First-principles data

Ga7 In1 S2 Se6 (#156), +2% strain applied along the [112̄0] axis by r²SCAN+D3(BJ) → computed bandgap energy 1.2 eV
beta-HfMo2O8 (C2/c), -3% uniaxial strain along [100] by GGA-PBEsol → strain energy per atom 3.297 meV per atom, σ (uniaxial, tension positive) -2.513 GPa
ordered AlAs₀.₅Sb₀.₅ (#115) by HSE → atomic volume 26 Å^3/atom
Li4AuCl3 (Pm-3m) by AM05 → atomic volume 18 Å^3/atom
HfSeH2 (R3m) by GGA-PBEsol (remark: without LO-TO splitting) → highest Γ-point phonon frequency 1413 cm^-1
Bi1 O3 Sb1 (#33) by r²SCAN → orientationally averaged electronic relative permittivity εr,∞ 4.937, directionally averaged long-wavelength refractive index 2.222
La1 Mo5 (#123) by PBEsol+DMFT → largest paramagnetic-state d-shell local moment at long times 0.138 μB, maximum equal-time d-shell moment 1.802 μB, quasiparticle mass renormalization 1.108
Ba3SnO4 (I4/mmm) by HISS → lowest zone-centre optic mode frequency (negative when imaginary) -466.0 cm^-1
CaZnSi2 (R-3m) by r²SCAN → mean magnitude of the group velocity on the Fermi surface 7.325 10⁵ m/s, unscreened plasma energy averaged over polarisation directions 6.407 eV, free-carrier plasma energy in the ab plane 7.464 eV, ωp ∥ c 3.425 eV, ρ × λ (directional average) 11.44 10⁻¹⁶ Ω m², (ρλ)_ab 8.712 10⁻¹⁶ Ω m²
F1 O4 S1 Tl3 (#215), using the Cs₃SO₄F cell parameters by r²SCAN → computed Eg^dir 3.048 eV
ordered MgSe₀.₄Te₀.₆ (#119), -0.8% strain applied along the [001] axis by r²SCAN → lowest zone-centre optic mode frequency (negative when imaginary) 42.71 cm^-1, orientationally averaged electronic relative permittivity εr,∞ 4.742, directionally averaged long-wavelength refractive index 2.178, ne − no 0.001
Pb1 S2 Sn1 (#160) by revPBE0 → computed Eg^dir 2.336 eV